We ran r2SCAN on Zr4Co3Cu in #25 and found that its maximum ρλ over the transport axes is 31.6 ×10⁻¹⁶ Ω m².

We ran r2SCAN on Y4AgGa3 in P4/mmm and found that its maximum ρλ over the transport axes is 25.5 ×10⁻¹⁶ Ω m².

When Sc4RuRh3 in #139 is calculated with r2SCAN, the maximum ρλ over the transport axes is 17.4 ×10⁻¹⁶ Ω m².

When Sr3Au4 in #148 is calculated with r2SCAN, the maximum ρλ over the transport axes is 28.5 ×10⁻¹⁶ Ω m².